DFT results

atomic bromine on the bare germanium (100) surface with p(2×2) tilted dimers, θ = 0.78 nm⁻² by r2SCAN+rVV10 => surface deformation energy 0.59 eV, interaction energy of the deformed adsorbate and surface -3.62 eV, nonlocal dispersion contribution to the adsorption energy -0.13 eV, adsorption ΔZPE 0.02 eV, highest adsorbate harmonic frequency 276 1/cm
clean platinum (111) surface, tetrakis(dimethylamido)hafnium adsorbed on a full inhibitor layer of acetylacetone (enol) (bound by Hacac → C5H7O2* + ½ H2; 2.4 per nm²), 1.67 nm² periodic slab, gas held at 10 Pa by transition-state theory on rev-vdW-DF2//r2SCAN+rVV10 (remark: not checked against measurements; with estimated vibrations) => lg θeq for molecular adsorption at 250 °C, with no reactions considered -12.1
the reaction Ni(tmeda)Cl2* → Ni(CH3N(CH3)CH2CHN(CH3)CH3)Cl2* + H* on Ni-terminated δ-Ni2Si(100) (axes b < a < c), tmeda: tetramethylethylenediamine by RPBE//rev-vdW-DF2 (remark: this method puts whole depositions too far uphill; may be bound too weakly, as this method favours another spin) => reaction energy with each species adsorbed separately -0.22 eV
overlayer of CH3CH(CH3)O on Al-terminated Al3Ti(110), simulation cell of 1.4 nm² in the surface plane by rev-vdW-DF2 (remark: not checked against measurements; the surface itself rearranges) => ΔEf per adsorbate at θ = 5.7 nm⁻² (ref. CH4(g), H2O(g), H2(g)) 1.06 eV
sinoite (Si2N2O), defect pair of a fluorine substitutional on oxygen and antisite nitrogen on the oxygen sublattice (F_O–N_O), charge 0, Cs symmetry, local vibrational mode: the 2nd highest of 2, in a phonon gap by PBEsol at r2SCAN's lattice (remark: its lab check passed, but had no case like this; may lie within the host's longitudinal optical band) => ω_harm 790 1/cm
an isolated pair of neutral S and Ar atoms, lowest electronic state found, relative to the separate atoms by scalar-relativistic r2SCAN (remark: not checked against measurements) => V(r = 0.15 Å) 10224.8 eV, V(r = 0.2 Å) 5875.0 eV, V(r = 0.25 Å) 3717.4 eV, V(r = 0.3 Å) 2558.8 eV, V(r = 0.35 Å) 1818.6 eV, V(r = 0.4 Å) 1289.4 eV
V-phase Sc2AlSi2, relaxed using the r2SCAN functional by DFT-r2SCAN => (ρ₀λ)_a, constant mean free path 22.9 ×10⁻¹⁶ Ω m², ρ₀λ product along c (constant mean free path approximation) 20.6 ×10⁻¹⁶ Ω m², ρ·λ (constant-MFP model, with ρ taken as 3/Tr σ) 22.1 ×10⁻¹⁶ Ω m²
aqueous [Hf(C6H4O2)(OH)3(H2O)]⁻, octahedral, singlet, ligand bound by 2 phenolic O; ligand, in any protonation state: catecholate by B3LYP-D4/C-PCM with 12 explicit outer waters => mean bond length from Hf to the ligand's phenolic O 2.164 Å, average Hf–OH bond length 2.043 Å, mean hafnium–oxygen distance for inner-sphere water ligands 2.342 Å, hydrogen-bond number NHB (donor: solute, acceptor: outer waters) 5, H-bond count with outer waters (solute as acceptor) 9
polar orthorhombic (Pca21) ZrO2 with Ca on 3.12% of the cation sites, compensating vacancies on 1.56% of the O sites and uncompensated vacancies on 1.56% of the O sites, stress-free, one quasi-random Zr31CaO62 cell by r2SCAN+rVV10 (remark: not checked against measurements) => bulk modulus (Voigt–Reuss–Hill average) 205 GPa, shear modulus (Voigt–Reuss–Hill average) 99 GPa
GeCl4 adsorbed on hydroxylated m-HfO2(-111), 2.3 terminal + 2.3 bridging OH nm⁻², 0.76 intact molecules per nm² by r2SCAN+rVV10 (remark: at best metastable, as a reacted form is lower in r2SCAN+rVV10) => total Bader charge summed over the adsorbate atoms, net of nuclear charge -0.18 e, VL shift upon adsorption 0.86 eV
α-cristobalite SiO2(101) surface with a single-silanol density of 4.9 nm⁻², reaction O-AlMe(OiPr)* + O3 → O-Al(OiPr)(OOOMe)* (oxidant's insertion; following O-H* + AlMe2(OiPr) → O-AlMe(OiPr)* + CH4; the grafted Al is bonded to one O and one OH of the surface), 1.63 nm² slab cell by transition-state theory on rev-vdW-DF2//r2SCAN+rVV10 (remark: not checked against measurements; a barrierless path may exist; a lower path may exist; one determinant describes ozone poorly) => log10 k (s⁻¹) for barrier crossing from the adsorbed state, 300 °C 11.4, log10 k (s⁻¹) for barrier crossing from the adsorbed state, 400 °C 11.5
beta-Ga2O3 (C2/m), vacancy of O next to a vacancy of O, on the O site with 3 Ga neighbours at a mean 1.91 Å and the O site with 3 Ga neighbours at a mean 1.87 Å, net spin 1 μB at charge +1 and 0 μB at charge 0, in a metastable form at charge 0 by HISS (remark: one charge is never the lowest (negative U); one vibration describes it poorly; such barriers missed their lab check, and real ones can be far lower) => classical barrier for electron capture at charge state +1 (configuration-coordinate diagram) 0.00 eV, electron capture barrier from Marcus theory (initial charge state +1) 0.00 eV
the gas-phase ion-pair formation e⁻ + WO2(NMe2) → WO(NMe2)⁺ + O⁻ + e⁻ by ωB97M-V//ωB97X-D3(BJ) (remark: not checked against measurements; a ground state's spin is unsure; spin-contaminated) => thermodynamic energy threshold E_thr at 0 K 13.17 eV
an O vacancy near the interface of amorphous ZrO2 on amorphous Al2O3, 0.5 Å into the amorphous Al2O3 from interface 2, at a site bonded to 2 Al + 1 Zr by DFT-HSE06 (remark: one site in one model) => net magnetic moment (spin only) in charge state +1 1 Bohr magnetons, minimum cross-vacancy Al-Zr distance, q = +1 3.20 Å, Hirshfeld spin on the main spin-bearing atom, Zr, q = +1 0.38 Bohr magnetons
NbI5* + SiCl3* → NbI4* + SiCl3I* on NbSi2(10-12) (Si termination) by harmonic transition-state theory on RPBE//rev-vdW-DF2 (remark: further bonds break past the saddle) => log10 of the site-normalized forward rate constant in s⁻¹ at unit coverages, 200 °C 4.5, log10 of the site-normalized forward rate constant in s⁻¹ at unit coverages, 300 °C 5.9, log10 of the site-normalized forward rate constant in s⁻¹ at unit coverages, 400 °C 6.9
clean Si0.5Ge0.5(001)-2×1, band of the bend of SiH bonded to two Cl and Si (the higher in wavenumber of 2 such; one mode per cell) at the reacting site after the step SiH2Cl2(g) → SiHCl2* + H* (at the two atoms of one dimer (bare Si and bare Si)), 2.5 nm² cell by DFT-PBEsol (remark: the product may have lower forms) => harmonic vibrational wavenumber ν̃ 737 1/cm